Computed values

With r2SCAN, we obtain for a Zn atom (bonded to 5 O; to 4 O without the defect; 2.87 Å from the defect) at an O vacancy with one H 3.8 Å away (charge -1; as H on metal; the missing O was bonded to 1 Ga and 2 Zn; the metals nearest to the vacant site are In at 1.6 Å, In at 1.8 Å, Zn at 1.9 Å, Zn at 3.5 Å and In at 3.6 Å) in amorphous In-Ga-Zn oxide (In:Ga:Zn = 5:1:3) (remark: not checked against measurements; a learned potential made the glass; it may ionize in a larger cell; metals trap two of the electrons, and in HSE06 such forms are almost never as stable as charge +1; without the cell's charged background, about 0.2 eV higher per unit of positive charge; with the core hole its sign may differ) an initial-state Zn 1s core-level binding energy shift relative to the Zn average in the defect-free film of -0.43 eV and an initial-state zinc 1s core-electron binding energy minus that of the same atom without the defect of -0.41 eV.
Calculations on a Zn atom (with a share of the trapped electrons; neighbours O at 1.96, 1.99 and 2.02 Å; nearest metal Zn at 2.49 Å; 4.01 Å from the defect) at interstitial H (charge -1; as a hydroxyl; nearest metals Zn at 2.5 Å, Zn at 2.6 Å, Zn at 2.6 Å, In at 2.7 Å and In at 2.7 Å) in amorphous InZnO_x (In/Zn = 1/2) with r2SCAN (remark: not checked against measurements; a learned potential made the glass; it may ionize in a larger cell; metals trap two of the electrons, and in HSE06 such forms are almost never as stable as charge +1; includes a lasting rearrangement of the glass; without the cell's charged background, about 0.2 eV higher per unit of positive charge; with the core hole its sign may differ) yield an initial-state Zn 1s core-level binding energy shift relative to the Zn average in the defect-free film of 0.71 eV and an initial-state zinc 1s core-electron binding energy minus that of the same atom without the defect of 0.56 eV.
Calculations on a Zn atom (bonded to 4 O; 3.03 Å from the defect) at an O vacancy with one H 2.2 Å away (charge -1; as H on metal; the missing O was bonded to 1 Ga and 3 Zn; the metals nearest to the vacant site are Ga at 1.5 Å, Zn at 1.7 Å, Zn at 1.8 Å, Zn at 2.0 Å and Ga at 3.3 Å) in amorphous Ga-Zn oxide (Ga:Zn = 1:1) with r2SCAN (remark: not checked against measurements; a learned potential made the glass; metals trap two of the electrons; without the cell's charged background, about 0.2 eV higher per unit of positive charge; with the core hole its sign may differ) yield an initial-state Zn 1s core-level binding energy shift relative to the Zn average in the defect-free film of -0.27 eV and an initial-state zinc 1s core-electron binding energy minus that of the same atom without the defect of -0.09 eV.
With r2SCAN, we obtain for a Zn atom (bonded to 4 O; 2.32 Å from the defect) at interstitial H (charge +1; as a hydroxyl; nearest metals Ga at 2.2 Å, Zn at 2.3 Å, Zn at 2.3 Å, Zn at 2.7 Å and Zn at 2.8 Å) in amorphous 1:3:6 indium-gallium-zinc oxide (remark: not checked against measurements; a learned potential made the glass; includes a lasting rearrangement of the glass; without the cell's charged background, about 0.2 eV higher per unit of positive charge; with the core hole its sign may differ) an initial-state Zn 1s core-level binding energy shift relative to the Zn average in the defect-free film of -0.04 eV and an initial-state zinc 1s core-electron binding energy minus that of the same atom without the defect of 0.22 eV.
With r2SCAN, we obtain for a Zn atom (bonded to 4 O; 3.00 Å from the defect) at interstitial H (charge +1; as a hydroxyl; nearest metals Zn at 2.4 Å, Zn at 2.4 Å, Zn at 2.5 Å, Zn at 2.5 Å and In at 3.0 Å) in amorphous InZnO_x (In/Zn = 1/3) (remark: not checked against measurements; a learned potential made the glass; includes a lasting rearrangement of the glass; without the cell's charged background, about 0.2 eV higher per unit of positive charge; with the core hole its sign may differ) an initial-state Zn 1s core-level binding energy shift relative to the Zn average in the defect-free film of -0.38 eV and an initial-state zinc 1s core-electron binding energy minus that of the same atom without the defect of -0.14 eV.
With r2SCAN, we obtain for a Zn atom (bonded to 4 O; 3.80 Å from the defect) at an O vacancy holding one H (charge -1; as H on metal; the missing O was bonded to 1 Ga and 2 Zn; nearest metals Ga at 1.5 Å, Zn at 1.5 Å, Zn at 1.9 Å, Zn at 3.1 Å and Zn at 3.2 Å) in amorphous Ga-Zn oxide (Ga:Zn = 1:5) (remark: not checked against measurements; a learned potential made the glass; it may ionize in a larger cell; metals trap two of the electrons, and in HSE06 such forms are almost never as stable as charge +1; without the cell's charged background, about 0.2 eV higher per unit of positive charge; with the core hole its sign may differ) an initial-state Zn 1s core-level binding energy shift relative to the Zn average in the defect-free film of 0.26 eV and an initial-state zinc 1s core-electron binding energy minus that of the same atom without the defect of -0.10 eV.
Calculations on a Zn atom (bonded to 4 O; 3.14 Å from the defect) at an O vacancy holding two H (charge 0; as two H on metals; the missing O was bonded to 3 In and 1 Zn; nearest metals In at 2.0 Å, Zn at 2.3 Å, In at 2.5 Å, In at 2.5 Å and Zn at 2.6 Å) in amorphous 2:1:3 indium-gallium-zinc oxide with r2SCAN (remark: not checked against measurements; a learned potential made the glass; with the core hole its sign may differ) yield an initial-state Zn 1s core-level binding energy shift relative to the Zn average in the defect-free film of 0.52 eV and an initial-state zinc 1s core-electron binding energy minus that of the same atom without the defect of -0.07 eV.
Calculations on a Zn atom (bonded to 4 O; to 5 O without the defect; 3.35 Å from the defect) at an O vacancy with one H 2.1 Å away (charge -1; as H on metal; the missing O was bonded to 2 Ga and 1 Zn; the metals nearest to the vacant site are Ga at 1.4 Å, Ga at 1.4 Å, Zn at 2.1 Å, In at 3.1 Å and Zn at 3.1 Å) in amorphous 1:1:2 indium-gallium-zinc oxide with r2SCAN (remark: not checked against measurements; a learned potential made the glass; metals trap two of the electrons, and in HSE06 such forms are almost never as stable as charge +1; without the cell's charged background, about 0.2 eV higher per unit of positive charge; with the core hole its sign may differ) yield an initial-state Zn 1s core-level binding energy shift relative to the Zn average in the defect-free film of 0.00 eV and an initial-state zinc 1s core-electron binding energy minus that of the same atom without the defect of 0.01 eV.
With r2SCAN, we obtain for a Zn atom (bonded to 3 O; to 4 O without the defect; 2.53 Å from the defect) at interstitial H (charge -1; as a hydroxyl; nearest metals Zn at 2.5 Å, In at 2.6 Å, In at 2.8 Å, Zn at 2.8 Å and In at 3.5 Å) in amorphous InZnO_x (In/Zn = 1/1) (remark: not checked against measurements; a learned potential made the glass; it may ionize in a larger cell; metals trap two of the electrons, and in HSE06 such forms are almost never as stable as charge +1; includes a lasting rearrangement of the glass; without the cell's charged background, about 0.2 eV higher per unit of positive charge; with the core hole its sign may differ) an initial-state Zn 1s core-level binding energy shift relative to the Zn average in the defect-free film of 0.69 eV and an initial-state zinc 1s core-electron binding energy minus that of the same atom without the defect of 0.98 eV.
Calculations on a Zn atom (neighbours O at 1.95, 1.95, 1.98 and 2.17 Å; nearest metal Zn at 2.86 Å; 2.96 Å from the defect) at interstitial H (charge +1; as a hydroxyl; nearest metals Zn at 2.4 Å, Zn at 2.5 Å, Zn at 2.5 Å, Zn at 2.6 Å and In at 2.7 Å) in amorphous In-Zn oxide (In:Zn = 1:5) with r2SCAN (remark: not checked against measurements; a learned potential made the glass; without the cell's charged background, about 0.2 eV higher per unit of positive charge; with the core hole its sign may differ) yield an initial-state Zn 1s core-level binding energy shift relative to the Zn average in the defect-free film of -0.09 eV and an initial-state zinc 1s core-electron binding energy minus that of the same atom without the defect of -0.37 eV.
With r2SCAN, we obtain for a Zn atom (bonded to 4 O; 2.65 Å from the defect) at an O vacancy holding one H (charge -1; as H on metal; the missing O was bonded to 3 Ga; nearest metals Ga at 1.9 Å, Ga at 2.0 Å, Ga at 2.5 Å, Ga at 2.9 Å and Zn at 3.0 Å) in amorphous GaZnO_x (Ga/Zn = 5/1) (remark: not checked against measurements; a learned potential made the glass; metals trap two of the electrons; includes a lasting rearrangement of the glass; without the cell's charged background, about 0.2 eV higher per unit of positive charge; with the core hole its sign may differ) an initial-state Zn 1s core-level binding energy shift relative to the Zn average in the defect-free film of 0.04 eV and an initial-state zinc 1s core-electron binding energy minus that of the same atom without the defect of -0.03 eV.
With r2SCAN, we obtain for a Zn atom (bonded to 3 O; to 4 O without the defect; 1.44 Å from the defect) at an O vacancy (charge 0; the missing O was bonded to 2 In and 2 Zn; nearest metals Zn at 1.4 Å, Zn at 1.5 Å, In at 2.4 Å, In at 2.6 Å and Zn at 3.6 Å) in amorphous 3:1:1 indium-gallium-zinc oxide (remark: not checked against measurements; a learned potential made the glass; with the core hole its sign may differ) an initial-state Zn 1s core-level binding energy shift relative to the Zn average in the defect-free film of 0.96 eV and an initial-state zinc 1s core-electron binding energy minus that of the same atom without the defect of 0.84 eV.
Calculations on a Zn atom (bonded to 4 O; 3.88 Å from the defect) at an O vacancy (charge 0; the missing O was bonded to 2 In and 2 Zn; nearest metals In at 1.7 Å, Zn at 1.7 Å, In at 2.4 Å, Zn at 2.7 Å and Zn at 3.1 Å) in amorphous 5:1:6 indium-gallium-zinc oxide with r2SCAN (remark: not checked against measurements; a learned potential made the glass; with the core hole its sign may differ) yield an initial-state Zn 1s core-level binding energy shift relative to the Zn average in the defect-free film of 0.08 eV and an initial-state zinc 1s core-electron binding energy minus that of the same atom without the defect of -0.14 eV.
Calculations on a Zn atom (bonded to 4 O; 3.58 Å from the defect) at an O vacancy holding one H (charge -1; as H on metal; the missing O was bonded to 1 In, 1 Ga and 2 Zn; nearest metals Ga at 2.0 Å, Zn at 2.1 Å, Zn at 2.1 Å, In at 2.5 Å and Ga at 3.3 Å) in amorphous 3:1:2 indium-gallium-zinc oxide with r2SCAN (remark: not checked against measurements; a learned potential made the glass; it may ionize in a larger cell; metals trap two of the electrons, and in HSE06 such forms are almost never as stable as charge +1; without the cell's charged background, about 0.2 eV higher per unit of positive charge; with the core hole its sign may differ) yield an initial-state Zn 1s core-level binding energy shift relative to the Zn average in the defect-free film of -0.04 eV and an initial-state zinc 1s core-electron binding energy minus that of the same atom without the defect of 0.23 eV.
With r2SCAN, we obtain for a Zn atom (bonded to 2 O; to 3 O without the defect; 1.44 Å from the defect) at an O vacancy (charge 0; the missing O was bonded to 4 Zn; nearest metals Zn at 1.4 Å, Zn at 1.4 Å, Zn at 1.7 Å, Zn at 3.1 Å and Zn at 3.4 Å) in amorphous GaZnO_x (Ga/Zn = 1/2) (remark: not checked against measurements; a learned potential made the glass; with the core hole its sign may differ) an initial-state Zn 1s core-level binding energy shift relative to the Zn average in the defect-free film of 0.83 eV and an initial-state zinc 1s core-electron binding energy minus that of the same atom without the defect of -0.09 eV.
Calculations on a Zn atom (bonded to 4 O; 2.12 Å from the defect) at an O vacancy holding one H (charge +1; as H on metal; the missing O was bonded to 2 In, 1 Ga and 1 Zn; nearest metals Ga at 1.6 Å, Zn at 2.1 Å, In at 2.4 Å, In at 2.5 Å and Ga at 3.2 Å) in amorphous In-Ga-Zn oxide (In:Ga:Zn = 4:1:1) with r2SCAN (remark: not checked against measurements; a learned potential made the glass; without the cell's charged background, about 0.2 eV higher per unit of positive charge; with the core hole its sign may differ) yield an initial-state Zn 1s core-level binding energy shift relative to the Zn average in the defect-free film of 0.47 eV and an initial-state zinc 1s core-electron binding energy minus that of the same atom without the defect of -0.04 eV.